r2SCAN+rVV10 gives dichlorobis(cyclopentadienyl)hafnium adsorbed on a full inhibitor layer of aniline (bound by aniline → C6H6N* + ½ H2; 2.7 per nm²), less one molecule per cell, on clean W(110) (slab cell with a surface area of 1.48 nm²) (remark: not checked against measurements) a molecular adsorption energy (negative if bound) of -1.52 eV.